Simulation summary

Q: What does r2SCAN+rVV10 give for the band of the bend of OH bonded to Si (mixed with the motion of the slab's own bonds; 2 modes per cell) at the reacting site before the step O-H* + Hf(NEtMe)4 → O-Hf(NEtMe)3* + HNEtMe on Si(100)-(2×1) with 0.5 ML OH and 0.5 ML H (one of each on every dimer, OH all on one side of the row) (computational cell 1.2 nm² in area) (remark: not checked against measurements; this method's intensities are noisy on Si and Ge, and weak ones by twofold or more)?
A: The per-cell infrared absorption intensity for light polarized normal to the surface is 34 km/mol.

Task: estimate the rev-vdW-DF2 result for the band of the bend of CH bonded to two C and Ru (mixed with the C-C stretch of CH bonded to two C and Ru; the highest in wavenumber of 5 such; 2 modes per cell) at the reacting site after the step O-H* + RuCp2 → O-Ru(C5H5)* + CpH on hydroxylated (101) face of α-cristobalite SiO2 with 4.9 OH nm⁻² present as single silanols (computational cell 1.6 nm² in area) (remark: not checked against measurements; the product may have lower forms).
Answer: per-cell infrared absorption intensity for light polarized normal to the surface 0.7 km/mol